According to r²SCAN, monoclinic Cu2Ir13O30 (space group #6) has a density ρ of 10.43 g/cm3, a ΔE vs. competing phases of 39 meV atom⁻¹, an atomization energy per atom of 4.99 eV/atom and a DOS at EF of 0.41 per eV per atom.
According to r²SCAN, Ni4Al3Ge (space group Im-3m) has a density ρ of 6.84 g/cm3, a ΔE vs. competing phases of 52 meV atom⁻¹, an atomization energy per atom of 4.68 eV/atom and a DOS at EF of 0.33 per eV per atom.
According to vdW-DF3-opt2, trigonal BiInO3 (space group #147) has a density ρ of 8.67 g/cm3.
According to r²SCAN, monoclinic Pd5Se4 (space group #12) has a density ρ of 8.54 g/cm3, a ΔE vs. competing phases of 118 meV atom⁻¹ and a DOS at EF of 0.57 per eV per atom.
At the r²SCAN level, orthorhombic V2TeO7 (space group #29) shows a density ρ of 3.17 g/cm3, a ΔE vs. competing phases of 21 meV atom⁻¹ and an atomization energy per atom of 5.18 eV/atom.
According to r²SCAN, orthorhombic ScAl (space group #63) has a density ρ of 2.97 g/cm3, a ΔE vs. competing phases of 38 meV atom⁻¹, an atomization energy per atom of 4.25 eV/atom and a DOS at EF of 0.64 per eV per atom.
According to r2SCAN+rVV10, trigonal Hf2CS2 (space group #164) has a density ρ of 8.03 g/cm3, a ΔE vs. competing phases of 114 meV atom⁻¹, an atomization energy per atom of 6.87 eV/atom and a DOS at EF of 0.17 per eV per atom.
According to r²SCAN, rhombohedral MgZr2N (space group #166) has a density ρ of 5.08 g/cm3, a ΔE vs. competing phases of 62 meV atom⁻¹, an atomization energy per atom of 5.44 eV/atom and a DOS at EF of 0.67 per eV per atom.
At the r2SCAN+rVV10 level, Na2BiInS4 (space group P2/c) shows a density ρ of 4.67 g/cm3, a ΔE vs. competing phases of 11 meV atom⁻¹ and an atomization energy per atom of 3.47 eV/atom.
At the r2SCAN+rVV10 level, GaAlTe3 (space group Cc) shows a density ρ of 5.04 g/cm3, a ΔE vs. competing phases of 3 meV atom⁻¹ and an atomization energy per atom of 3.29 eV/atom.
At the r2SCAN+rVV10 level, SnTe (space group Cmcm) shows a density ρ of 6.46 g/cm3, an atomization energy per atom of 3.24 eV/atom and a DOS at EF of 0.009 per eV per atom. When SnTe (Fm-3m) is measured, the cohesive energy is 568 kJ/mol (heats of formation). When SnTe (rock salt, Fm-3m) is measured, the density is 6.44 g/cm³ (300 K).
At the r2SCAN+rVV10 level, NaCaSb (space group P4/nmm) shows a density ρ of 2.98 g/cm3, a ΔE vs. competing phases of 133 meV atom⁻¹ and an atomization energy per atom of 2.87 eV/atom.
According to r2SCAN+rVV10, AlGeTe (space group R-3m) has a density ρ of 4.47 g/cm3, a ΔE vs. competing phases of -35 meV atom⁻¹ and an atomization energy per atom of 3.77 eV/atom.
At the r²SCAN level, rhombohedral ZrTc4Ge2 (space group #166) shows a density ρ of 9.32 g/cm3, a ΔE vs. competing phases of 219 meV atom⁻¹, an atomization energy per atom of 5.67 eV/atom and a DOS at EF of 0.78 per eV per atom.
According to r2SCAN+rVV10, orthorhombic KAlTa4Te4 (space group #21) has a density ρ of 5.95 g/cm3, a ΔE vs. competing phases of 25 meV atom⁻¹, an atomization energy per atom of 5.32 eV/atom and a DOS at EF of 0.08 per eV per atom.
According to r²SCAN, orthorhombic BaNi2P4 (space group #66) has a density ρ of 5.14 g/cm3, an atomization energy per atom of 4.29 eV/atom and a DOS at EF of 0.372 per eV per atom.
According to r2SCAN+rVV10, Mn6Ti8O25 (space group Pm-3m) has a density ρ of 3.74 g/cm3 and an atomization energy per atom of 6.11 eV/atom.
At the r²SCAN level, TaAu2 (space group I4/mmm) shows a density ρ of 18.28 g/cm3, a ΔE vs. competing phases of 13 meV atom⁻¹, an atomization energy per atom of 5.02 eV/atom and a DOS at EF of 0.53 per eV per atom.
According to r²SCAN, tetragonal Y3Si6N10F (space group #100) (spin-unpolarized) has a density ρ of 4.28 g/cm3 and an atomization energy per atom of 5.96 eV/atom.
According to r²SCAN, monoclinic WPt3 (space group #8) has a density ρ of 20.98 g/cm3, a ΔE vs. competing phases of 18 meV atom⁻¹, an atomization energy per atom of 6.54 eV/atom and a DOS at EF of 0.59 per eV per atom.
At the r2SCAN+rVV10 level, Ag3VTe4 (space group P-43m) shows a density ρ of 5.83 g/cm3, a ΔE vs. competing phases of 105 meV atom⁻¹ and an atomization energy per atom of 3.20 eV/atom.
According to r²SCAN, monoclinic CaMnSiO5 (space group #15) has a density ρ of 3.90 g/cm3, a ΔE vs. competing phases of 2 meV atom⁻¹ and an atomization energy per atom of 5.83 eV/atom.
According to r²SCAN, Hf3Zr2Pb2B8 (space group P-6m2) has a density ρ of 10.27 g/cm3, an atomization energy per atom of 6.56 eV/atom and a DOS at EF of 0.275 per eV per atom.
According to r²SCAN, CsBiO2 (space group C2/c) has a density ρ of 6.32 g/cm3, a ΔE vs. competing phases of -16 meV atom⁻¹ and an atomization energy per atom of 3.62 eV/atom.